Simulation summary

GeHfO3 (space group R3m); PBEsol; direction-averaged hole mass mh (harmonic mean) 1.388 m₀; Hill shear modulus 46.24 GPa; E_Hill 123.5 GPa; single-crystal elastic constant C11 246.2 GPa; single-crystal elastic constant C12 139.9 GPa
Yb4Rh7Sb6 (space group Im-3m), Pb-for-Sb substitution, 1 in 24; BEEF-vdW; density of states within about 0.4 eV of the Fermi energy 0.417 states/eV per atom
Zr3Ti4NiSi8 (space group Pm), neutral Ni self-interstitial, 32-atom cell, from the pure elements; r2SCAN; E_f -0.51 eV
Zr3IrN (space group Cmcm), neutral N vacancy, 30-atom cell; MS0; density of states within about 0.4 eV of the Fermi energy 0.640 states/eV per atom